Computed values

Task: estimate the vdW-DF-cx result for SrZn3 (R-3m).
Answer: calculated band gap Eg 0.00 eV

Q: What does DFT-HSE06 give for fluorite-type CoSi2 (+2% equibiaxial strain in (001))?
A: The calculated band gap Eg is 0.00 eV.

Task: estimate the r2SCAN+SOC result for Al2FeMn (P4/mmm) (+2% equibiaxial strain in (100)).
Answer: calculated band gap Eg 0.00 eV

Task: estimate the r2SCAN+D3(BJ) result for Nb3Se10V (Pm).
Answer: calculated band gap Eg 0.00 eV

Q: What does r2SCANh give for ordered InP0.25As0.25Sb0.5 (Pmm2) (pressure: 3 GPa)?
A: The calculated band gap Eg is 0.76 eV.

Task: estimate the GW (G0W0 from PBEsol) result for Au2S (Pn-3m) (pressure: 4 GPa).
Answer: calculated band gap Eg 2.57 eV

Q: What does WC give for Al2Ca6N (C2/m)?
A: The calculated band gap Eg is 0.00 eV.

Task: estimate the GW (G0W0 from HSE06) result for AgCl7Rb2 (I4/mmm).
Answer: calculated band gap Eg 2.81 eV

Task: estimate the DFT-r2SCAN result for Ag2CdSe4 (I4_1/a) (pressure: 6 GPa).
Answer: calculated band gap Eg 0.41 eV

Q: What does B3LYP give for HgNa2O2 (I4/mmm) (ε_[100] = -1.5%, uniaxial)?
A: The calculated band gap Eg is 3.29 eV.

Task: estimate the DFT-HSE06 result for HNSr2 (P-3m1).
Answer: calculated band gap Eg 2.59 eV

Q: What does DFT-PBEsol give for CdHfNa2Se2Te2 (Fmm2)?
A: The calculated band gap Eg is 0.78 eV.

Q: What does B1WC give for SScSeTl (P-6m2)?
A: The calculated band gap Eg is 1.39 eV.

Q: What does DFT-PBEsol give for ordered Rb0.5K1.5In2PbSn (I4mm)?
A: The calculated band gap Eg is 0.00 eV.

Q: What does DFT (LDA) give for S3Se2TeZr3 (P3m1)?
A: The calculated band gap Eg is 0.00 eV.

Q: What does DFT-HSE06 give for zinc-blende AlP (F-43m) (-3% biaxial strain in the (111) plane)?
A: The calculated band gap Eg is 2.00 eV.
Experimentally, unstrained AlP (F-43m) has a band gap of 2.45 eV (300 K, indirect).

Q: What does HISS give for S2TeZn3 (I2_12_12_1) (+1% equibiaxial strain in (001))?
A: The calculated band gap Eg is 2.41 eV.

Q: What does vdW-DF2 give for Cd2S3Zn (Cmc2_1)?
A: The calculated band gap Eg is 1.18 eV.

Q: What does DFT-HSE06 give for NTiV (P4/mmm) (same cell size and shape as TiTaN)?
A: The calculated band gap Eg is 0.00 eV.

Q: What does HSE12s give for AgAu2In2Sn (P-4m2) (-0.75% equibiaxial strain in (001))?
A: The calculated band gap Eg is 0.00 eV.

Q: What does DFT (LDA) give for L12 Ir3Ta (Pm-3m) (pressure: 6 GPa)?
A: The calculated band gap Eg is 0.00 eV.

Task: estimate the HSEsol result for CoPt4 (I4/m).
Answer: calculated band gap Eg 0.00 eV

Q: What does DFT-HSE06 give for vacancy-ordered double perovskite Cs2HfBr6 (Fm-3m) (started as I4/m)?
A: The calculated band gap Eg is 4.38 eV.

Task: estimate the DFT-r2SCAN result for Al3Ir5 (Cmmm).
Answer: calculated band gap Eg 0.00 eV

Q: What does DFT (LDA) give for fluorite-type NiSi2 (ε_[110] = +1%, uniaxial)?
A: The calculated band gap Eg is 0.00 eV.

Task: estimate the SG4 result for BeZnCd4S6 (Cm).
Answer: calculated band gap Eg 1.63 eV

Task: estimate the optB86b-vdW result for Ni3Cu2Ga (P2/m).
Answer: calculated band gap Eg 0.00 eV

Q: What does vdW-DF-cx give for ordered SnSSe0.5Te0.5 (P3m1) (+1% uniaxial deformation along [1-100], cell otherwise fixed)?
A: The calculated band gap Eg is 0.00 eV.

Task: estimate the DFT-PBEsol result for Ca4F4SeTe (Cmmm) (+3% equibiaxial strain in (001)).
Answer: calculated band gap Eg 2.03 eV

Q: What does DFT-PBEsol give for As2Mg2O8Sr (R-3)?
A: The calculated band gap Eg is 3.47 eV.

Q: What does DD-r2SCANH give for MgYScHfO6 (R3) (-3.6% biaxial strain in the (0001) plane, other dimensions held)?
A: The calculated band gap Eg is 7.56 eV.

Q: What does DFT-HSE06 give for α-GeTe (R3m) (+1.5% shear strain between [0001] and [1-100])?
A: The calculated band gap Eg is 0.71 eV.
When unstrained GeTe (R3m) is measured, the optical gap is 0.5 eV.